Calculated properties

compound & case & functional & bond length from Hf to the ligand's phosphoryl O [Å] & shortest bond length from Hf to water [Å] & longest bond length from Hf to water [Å] \\
\hline
dication [Hf(H$_{2}$PO$_{4}$)$_{2}$(H$_{2}$O)$_{6}$]²⁺ in water & dodecahedral, singlet, ligand bound by 2 phosphoryl O, protonated at phosphoryl O ×4; ligand, in any protonation state: phosphate & B3LYP-D4/C-PCM with no outer waters & 2.067 & 2.253 & 2.307 \\